First-principles data

With SevenNet-0 (machine-learned potential), we obtain for GaAl6Sb4As3 (R3m, #160) a lowest zone-center optical phonon frequency (negative if imaginary) of 26.96 cm⁻¹.
Calculations on Au2HgSiTe4 (I-42m, #121) with r2SCAN meta-GGA yield a lowest zone-center optical phonon frequency (negative if imaginary) of 10.16 cm⁻¹.
With GGA-PBEsol, we obtain for YInSc2Te2 (P4mm, #99) a lowest zone-center optical phonon frequency (negative if imaginary) of 39.04 cm⁻¹.
Calculations on VMoSb4 (Cm, #8) with PET-OMAD-S (machine-learned potential) yield a lowest zone-center optical phonon frequency (negative if imaginary) of 97.79 cm⁻¹.
Calculations on Rh6CuNiAl4 (I4/mmm, #139) (-2.25% biaxial strain parallel to (100), zero out-of-plane strain) with GGA-PBEsol yield a lowest zone-center optical phonon frequency (negative if imaginary) of 72.22 cm⁻¹.
Calculations on Au4Se4Br3Cl (P1, #1) with r2SCAN meta-GGA yield a lowest zone-center optical phonon frequency (negative if imaginary) of 20.19 cm⁻¹.
Calculations on MnFe3 (P6_3/mmc, #194) with GGA-PBEsol (remark: doubtful) yield a lowest zone-center optical phonon frequency (negative if imaginary) of 165.1 cm⁻¹.
With MACE-MPA-0 (machine-learned potential), we obtain for Ti2NiAu (P4mm, #99) (+2.4% biaxial strain parallel to (100), zero out-of-plane strain) a lowest zone-center optical phonon frequency (negative if imaginary) of 103.9 cm⁻¹.